Calculated properties

bixbyite indium(III) oxide (Ia-3), oxygen–indium divacancy (V_O–V_In), charge -1, on the In site with 6 O at 2.13 to 2.23 Å, atom: In with 6 O at 2.07 to 2.28 Å, 3.3 Å from the defect
functional: r2SCAN meta-GGA
ground-state q_Bader(In): 1.94 e
Δq_Bader(In) relative to the pristine bulk: 0.00 e

IGZO (P2/m), hydrogen–aluminum complex (H_i–Al_Ga), +1 charge state, Ga and Zn arranged in ordered rows
functional: r2SCAN meta-GGA
q_Bader(In) for one atom 3.0 Å from the defect center: 1.91 e
q_Bader(Ga) for one atom 3.3 Å from the defect center: 1.90 e
O Bader charge averaged over 2 atoms located 3.6 Å from the center of the defect: -1.30 e
Zn Bader charge averaged over 2 atoms located 3.9 Å from the center of the defect: 1.33 e
Zn Bader charge averaged over 2 atoms located 4.2 Å from the center of the defect: 1.33 e
q_Bader(O) for one atom 5.1 Å from the defect center: -1.31 e